DFT results

Ti4GeC2P (P-6m2), -0.5% uniaxial strain along [11-20]
functional: GGA-PBEsol
volume: 12.6 Å³ per atom

monoclinic Ca3SnGe5P6 (Cm)
functional: PET-OMat-S (machine-learned potential)
volume: 22.1 Å³ per atom